Ti3CoRu2Si3 [Amm2] / LDA (remark: doubtful: the average over energy may be far from the value at the Fermi level itself, and can even change the other way) / density of states within about 0.4 eV of the Fermi level: 0.665 states/eV per atom
NaBa3RuO6 [R-3c] / PBEsol+DMFT (remark: not the ground state) / largest lasting moment of a d shell in the paramagnet: 2.378 μB / largest instantaneous moment of a d shell: 2.695 μB
Ti4CuBi2(100) slab [I4/mcm], thickness t = 10.5 Å / HISS / density of states within about 0.2 eV of the Fermi level: 0.649 states/eV per atom
MgCd2HgS4 [I-42m], Ag substituting for Mg, 1 in 4 / r2SCAN+D3(BJ)-ATM / substitution energy: 3.9 eV
CuBC4N4 [P-43m], Mn substituting for Cu, 1 in 4 / PBEsol / net spin moment of the cell: 4 μB / largest spin moment on one atom: 3.034 μB
SrAu2SiSe4(100) slab [I222], thickness t = 13.1 Å / SCAN+rVV10 / electron affinity: 3.7 eV
GaSO3H [P-1] / r2SCAN / volume: 13 Å³ per atom
Sc9HfAl2 [P4/mmm], neutral aluminum-site vacancy, 24-site supercell / MVS / density of states within about 0.4 eV of the Fermi level: 1.331 states/eV per atom
Zn3Se2Te(010) slab [Cc], thickness t = 6.1 Å / HSE06 / calculated smallest direct gap: 2.892 eV
La6BiSe5 [C2/m], S substituting for Se (site 1 of 3), 1 in 15 / r2SCAN / lattice constant a: 7.573 Å / lattice constant b: 13.14 Å / lattice constant c: 7.597 Å / mean distance from the doped site to its 6 nearest neighbours: 2.974 Å / change in volume per atom: -0.575 %
ordered Mg0.5Zn0.5Sc [Fm-3m] / vdW-DF / density of states within about 0.4 eV of the Fermi level: 0.971 states/eV per atom
As2Te3 (arsenic telluride) [P-1], substitutional bromine impurity at the tellurium site (6-fold site), 1 out of 21 / rVV10 / lattice constant a: 4.173 Å / lattice constant b: 4.179 Å / lattice constant c: 10.11 Å / mean distance from the doped site to its 6 nearest neighbours: 3.181 Å / change in volume per atom: 0.286 %
Ca4GaP [P4/mmm] / WC (remark: doubtful: it includes the strain energy of another functional's geometry) / energy of formation: -0.6 eV per atom
Ir3PtGa4(110) slab [P4/mmm], thickness t = 6.2 Å / HSE06 / density of states within about 0.2 eV of the Fermi level: 0.514 states/eV per atom
ordered Hg0.75Zn0.25Se0.5Te0.5(11-20) slab [R3m], thickness t = 4.4 Å / HSE06 (remark: doubtful: it includes the strain energy of another functional's geometry) / surface energy: 0.1 J/m²
ordered SnSe0.5S0.5 [Pm] / PBEsol / onset of strong absorption (10 per μm): 1.146 eV / reflectance at 589 nm: 55.17 % / refractive index at 589 nm: 4.364 / extinction coefficient at 589 nm: 3.188 / refractive index at 193 nm: 1.063 / extinction coefficient at 193 nm: 1.937